## trigonal TlIrTe2 (space group P-3m1)
HISS results
lowest zone-centre optic mode frequency (negative when imaginary): 33.53 cm^-1

## monoclinic LuTaSe4 (space group P2/c), -3% uniaxial strain along [010], other dimensions held
HSE results
lowest zone-centre optic mode frequency (negative when imaginary): 51.67 cm^-1

## tetragonal BaAg2As2 (space group P4/mmm)
PET-MAD-S 1.6 (machine-learned potential) results
lowest zone-centre optic mode frequency (negative when imaginary): 67.07 cm^-1

## tetragonal Al3BN2P2 (space group P-4m2), +2.4% biaxial strain in the (001) plane, other dimensions held
GGA-PBEsol results
lowest zone-centre optic mode frequency (negative when imaginary): 169.8 cm^-1